DFT results

When a zirconium atom occupying a copper lattice site (ZrCu) in delafossite CuGaO2 in No. 166 (14.3% Zr substitution) is calculated with M06 (remark: doubtful: differences from other cells or methods may come from unequal k-meshes, smearings or other settings), the largest local spin magnetic moment μ_spin is 0.549 Bohr magnetons. We ran HISS on Ni substituting for Ru in Ru3Ir in P63/mmc (1 in 18) and found that its density of states N(E) averaged over approximately EF ± 0.4 eV is 0.631 states/eV per atom. We ran MS2 on a neutral native barium interstitial (Ba_i) in barium gallium silicide (Ba2Ga3Si) in No. 187 (24-atom host supercell) and found that its density of states N(E) averaged over approximately EF ± 0.4 eV is 0.454 states/eV per atom. When a neutral native iridium interstitial (Ir_i) in calcium iridium silicide (Ca3Ir2Si4) in No. 12 (27-atom host supercell) is calculated with DFT-r2SCAN, the density of states N(E) averaged over approximately EF ± 0.4 eV is 0.348 states/eV per atom. We ran MACE-MPA-0 (machine-learned potential) on a bromine atom occupying a selenium lattice site (BrSe) in chalcopyrite CuInSe2 in No. 122 (1-in-16 replacement) and found that its substitutional energy is 0.3 eV. When the (0 0 1) facet of lanthanum vanadium oxide (LaVO4) in No. 88 (d_slab = 14.8 Å) is calculated with DFT-r2SCAN, the VBM depth below vacuum is 7.1 eV. We ran DFT-r2SCAN on the (0 0 1) facet of MgScPt intermetallic in No. 62 (d_slab = 4.1 Å) and found that its E_vac − EF is 2.9 eV. We ran DFT-PBEsol on a nanosheet of WSeTe and found that its density of states N(E) averaged over approximately EF ± 0.4 eV is 0.280 states/eV per atom. We ran DFT-PBEsol on Ti substituting for Zr (site 3 of 3) in Hf3Zr5N8 in R-3m (1 in 10) and found that its density of states N(E) averaged over approximately EF ± 0.4 eV is 0.317 states/eV per atom. When a lithium atom occupying a palladium lattice site (LiPd) (site 2 of 3) in Zr3Pd4 intermetallic in No. 148 (1-in-16 replacement) is calculated with MACE-MPA-0 (machine-learned potential), the substitutional energy is 1.0 eV. When AgNCO in P21/m is calculated with SevenNet-l3i5+D3(BJ) (machine-learned potential), the ΔHf is -0.3 eV atom⁻¹. Experimentally, it has a formation enthalpy of -95.44 kJ/mol (cyanate). When a neutral Ti vacancy (next to 1 Co, 5 Pt, 5 Si and 4 Ti) in Ti4CoPt3Si4 in Pm (24-atom cell) is calculated with r2SCAN+SOC, the density of states N(E) averaged over approximately EF ± 0.4 eV is 0.627 states/eV per atom. When SbSe2 in No. 166 is calculated with r2SCAN+D3(BJ), the ΔHf is -0.2 eV atom⁻¹. When the (0 1 0) facet of scandium sulfide (Sc2S3) in No. 15 (d_slab = 10.8 Å) is calculated with DFT-PBEsol, the VBM depth below vacuum is 5.8 eV. We ran DFT-r2SCAN on a phosphorus atom occupying a sulfur lattice site (PS) (4-fold site) in lanthanum scandium nickel sulfide (LaScNiS3) in No. 11 (1-in-12 replacement) and found that its length of lattice vector a is 7.785 Å, its b-axis lattice constant is 3.785 Å, its lattice parameter c is 8.357 Å, its avg. dopant–NN distance (4 neighbors) is 2.330 Å and its volume change per atom is 0.464 %. When scandium niobium oxide (ScNbO4) in No. 12 is calculated with r2SCAN+D3(BJ), the volume per atom is 14 Å^3/atom. We ran PET-OMat-S (machine-learned potential) on sodium thallium bismuth iodide (NaTl2BiI6) in No. 146 and found that its bulk modulus is 11 GPa. We ran optB88-vdW on a neutral Cu-on-S antisite in BaLaCuS2Se in Cmcm (36-atom cell, from the pure elements) (remark: doubtful: it includes the strain energy of another functional's geometry) and found that its formation energy is 5.4 eV. When V substituting for Pb in PbSe2 in I4/mcm (25% V) is calculated with DFT-r2SCAN, the length of lattice vector a is 6.311 Å, the lattice parameter c is 7.556 Å, the avg. dopant–NN distance (8 neighbors) is 2.843 Å and the volume change per atom is -8.051 %. When erbium silver tungsten oxide (ErAgW2O8) in No. 12 is calculated with r2SCAN+SOC (remark: doubtful), the computed largest gap near EF is 2.362 eV. We ran DFT-HSE06 on a film with its surfaces parallel to the (100) planes of lithium copper oxide (Li5CuO4) (ca. 10 Å thick, in the ordered crystal's own setting, outermost Li sites occupied by K) and found that its E_vac − E_CBM is 0.6 eV. When neutral antisite indium on the scandium sublattice (InSc) (10-fold site) in scandium indium oxide (Sc4In2O) in No. 139 (35-atom host supercell) is calculated with DFT-HSE06, the density of states N(E) averaged over approximately EF ± 0.4 eV is 0.274 states/eV per atom. When a neutral Si interstitial in SnSi5Ge6 in P2 (24-atom cell) is calculated with DFT-PBEsol, the largest local spin magnetic moment μ_spin is 0.003 Bohr magnetons. When La5YC3Se3 in Cm is calculated with DFT-r2SCAN, the mass per unit volume is 6.060 g/cm^3, the mean nearest-neighbour distance is 2.699 Å, the length of lattice vector a is 6.923 Å, the b-axis lattice constant is 12.00 Å, the lattice parameter c is 7.356 Å and the cell angle beta (conventional cell) is 108.6 deg.